DFT results

* RuGa$_{2}$(001)/RuAl$_{2}$(001) interface: r2SCAN+rVV10 work of separation 4.35 J/m², shortest distance across 2.56 Å, interface dipole 0.00904 eV
* Fm-3m KBr(100) on I-42d AgGaTe2(101): r2SCAN+rVV10 work of separation 0.188 J/m², shortest distance across 2.84 Å, interface dipole -0.579 eV
* Pnma SrZrO3(101) on P42/nmc ZrO2(001): r2SCAN+rVV10 work of separation 1.68 J/m², shortest distance across 1.99 Å, interface dipole -0.867 eV
* Ir(110)/TiIr$_{3}$(110) interface, lattice match 3: r2SCAN+rVV10 work of separation 7.12 J/m², shortest distance across 2.67 Å, contact potential 0.318 eV
* ZrN(100)/CoPt(001) interface: r2SCAN+rVV10 work of separation 2.95 J/m², shortest distance across 2.38 Å, contact potential -3.00 eV
* MgO(100)/MgSiAs$_{2}$(001) interface: r2SCAN+rVV10 work of separation 0.296 J/m², shortest distance across 2.79 Å, interface dipole -0.925 eV
* GaAs(100)/Cu$_{2}$CdGeSe$_{4}$(001) interface: r2SCAN+rVV10 work of separation 1.21 J/m², shortest distance across 2.34 Å, interface dipole 0.594 eV
* Ru(0001)/BeTe(110) interface: r2SCAN+rVV10 (remark: this method failed a lab check: work of separation) work of separation 1.89 J/m²
* PdSb$_{2}$(100)/RbH(100) interface, lattice match 2: r2SCAN+rVV10 (remark: this method failed a lab check: work of separation) work of separation 0.369 J/m²
* BaF$_{2}$(111)/GeS(100) interface: r2SCAN+rVV10 work of separation 0.291 J/m², shortest distance across 2.69 Å, interface dipole -0.270 eV
* P-6m2 WC(11-20) on I4/mcm Mo5Si3(110), fit 2: r2SCAN+rVV10 work of separation 4.71 J/m², shortest distance across 1.91 Å, contact potential -0.158 eV
* Fm-3m KBr(100) on P212121 BaSiO3(001): r2SCAN+rVV10 work of separation 0.304 J/m², shortest distance across 2.71 Å, interface dipole 0.350 eV
* Ni$_{3}$Sn$_{4}$(001)/NaCl(100) interface, lattice match 2: r2SCAN+rVV10 (remark: this method failed a lab check: work of separation) work of separation 0.306 J/m²
* Sm(0001)/hexagonal GaN(10$\bar{1}$0) interface, lattice match 3: r2SCAN+rVV10 (remark: this method failed a lab check: work of separation) work of separation 3.09 J/m²
* ZnSe(110)/Li$_{2}$S(110) interface: r2SCAN+rVV10 work of separation 1.10 J/m², shortest distance across 2.39 Å, interface dipole 1.27 eV
* R-3 NaBiO3(0001) on P-31m BaSb2O6(11-20): r2SCAN+rVV10 work of separation 0.615 J/m², shortest distance across 2.27 Å, interface dipole -1.05 eV